{"formula": "thermal ALD of RuSi on Ru/Si-terminated CsCl-type RuSi(110) from Ru(dmbd)(CO)3, then SiH3Cl", "case": "doses: 10 Pa for 2 s then 100 Pa for 10 s, with 5 s purges, dmbd: 2,3-dimethylbutadiene", "xc": "a mean-field microkinetic model on r2SCAN+rVV10//rev-vdW-DF2 (worse than guessing on published processes)", "remark": "this model missed its lab check; growth from the precursor alone may be false; the model has no sink for the precursor's carbon, so any that stays limits growth; some by-products' volatility is assumed; saturation is unsure, as dense layers rebuild the surface; no growth of RuSi, with solid C favoured; that may be false, as this functional puts deposition too far uphill; not yet steady", "net areal density of Ru atoms added per cycle at 300 °C [atoms/nm²]": 0.012, "net areal density of Si atoms added per cycle at 300 °C [atoms/nm²]": 0.00}
{"formula": "Sn-substituted Pca2₁ HfO₂, 18.8% of cation sites", "case": "zero stress, single Hf₂₆Sn₆O₆₄ SQS cell, homogeneous polarization switching with polar and spacer layers interchanged", "xc": "r2SCAN+rVV10", "transition-state volume per cation [Å³]": 34.85, "calculated bandgap (at the transition state) [eV]": 4.51}